Computed values

According to r²SCAN, Rb2PBr5 (space group I4mm, No. 107) has a m_h* (harmonic average over directions) of 2.154 mₑ.

At the GGA-PBEsol level, Sc3NiCu2 (space group Cmmm, No. 65) (pressure: 4 GPa) shows a density of states within about 0.2 eV of the Fermi energy of 0.674 states/eV per atom.

According to r²SCAN+D3(BJ), TlIn3H4Te4 (space group P1) has a CBM effective mass of 0.40 mₑ.

According to WC, Sc3GeO (space group Pm-3m, No. 221) has a density of states within about 0.2 eV of the Fermi energy of 0.928 states/eV per atom.

According to LDA, AgAlSiSe4 (space group I-4, No. 82) has a CBM effective mass of 0.21 mₑ.

At the r²SCAN level, LaYO2Te (space group I4mm) shows a static ε_r of 22.1.

According to OFR2, NbNi2Ga (space group P4/mmm, No. 123) has a density of states within about 0.2 eV of the Fermi energy of 0.671 states/eV per atom and an average band velocity magnitude at E_F of 4.573 10⁵ m/s.

According to MACE-MPA-0 (machine-learned potential), NiPt3 (space group Pm-3m, No. 221) (keeping the TaPt3 lattice) (remark: without LO-TO splitting) has a top zone-centre optical mode of 150 cm⁻¹.